Computed values

When Cd(cyanogen)(pyrazine)TaOF5 at −2% strain is calculated with VASP (PBE-D3), the free diameter at the neck is 2.68 Å, the binding of CO2 is 34.4 kJ/mol and the binding of C2H2 is 45.5 kJ/mol.
In experiments on CsMgPO4(H2O)6 (phase not stated), the density is 2.43 g/cm³ (298.55 K). We ran r2SCAN on cubic CsMgPO4·6H2O and found that its density is 2.38 g/cm³, its energy above competing phases is -16 meV/atom and its cohesive energy is 4.02 eV/atom.
When C15 CaIr2 is calculated with r2SCAN, the density is 13.23 g/cm³, the cohesive energy is 5.96 eV/atom and the states at Fermi level is 0.595 per eV per atom.
We ran r2SCAN on LaMg2Si2 (No. 123) and found that its net moment is 0.00 μB per atom.
We ran r2SCAN+rVV10 on Ag2CdI4 (I-4) and found that its net moment is 0.00 μB per atom.
When cubic potassium magnesium chloride is calculated with r2SCAN+rVV10, the energy of formation is -2.27 eV per atom.
We ran r2SCAN on matlockite-type SrBrF (P4/nmm) and found that its net moment is 0.00 μB per atom.
We ran HSE06 on Ba3SrMg2Te2O12 (R3m) and found that its calculated band gap is 4.21 eV.
We ran VASP (HSE06 on PBE+U geometries) on Mg in Al10Ga20In6N36 and found that its level above the valence edge is 0.1943 eV, its log10 of the hole capture coefficient is -5.35 cm³/s, its luminescence energy is 2.36 eV and its radiative electron capture coefficient is 0.516 10⁻¹³ cm³/s.
We ran r2SCAN on Sr2OsIr3 (No. 166) and found that its energy of formation is -0.16 eV per atom.
We ran r2SCAN+rVV10 on LiTa2S4 (No. 164) and found that its exfoliation energy is 26.1 meV/Å² and its exfoliation energy without the dispersion term is 5.4 meV/Å².
We ran r2SCAN+rVV10 on YbPtGe (No. 62) and found that its volume is 18.8 Å³ per atom.